Computed values

With MACE-MPA-0+D3(BJ) (machine-learned potential), we obtain for Ta2SnTiO8 in I-42m an enthalpy of formation of -2.66 eV per atom.
Calculations on diamond-cubic Ge in Fd-3m with r²SCAN yield a computed band gap Eg of 0.37 eV.
Calculations on LiAgH2 in R-3m with GGA-PBEsol yield a frequency of the lowest Γ-point optical mode (negative values denote imaginary frequencies) of -361.5 cm-1.
Calculations on Ge2 Mg1 O6 Zn1 in R3, No. 146 with r²SCAN (remark: doubtful) yield a direction-averaged hole mass mh (harmonic mean) of 2.221 m_e.
Calculations on Na3Li3CdBr8 in C2/m (+1.5% biaxial strain in the (100) plane) with GGA-PBEsol yield a mean atomic volume of 25.1 Å^3/atom.
With vdW-DF-cx, we obtain for Cd2 S1 Se1 in P-4m2, No. 115 (-3% (001) biaxial strain) a frequency of the lowest Γ-point optical mode (negative values denote imaginary frequencies) of 33.64 cm-1.
With GGA-PBE, we obtain for Mg2 Pb1 Se3 in P-3m1, No. 164 a computed band gap Eg of 1.03 eV.
Calculations on HfTi2NbSi8 in Pm with SCAN (remark: doubtful: it includes the strain energy of another functional's geometry) yield an enthalpy of formation of -0.48 eV per atom.